Calculated properties

## Mo2ReSnS8 (Pm)
HSEsol results
remark: doubtful: it includes the strain energy of another functional's geometry
energy measured from that of the Pmm2 ordering with an unlike-pair fraction of 57%: -8.986 meV/atom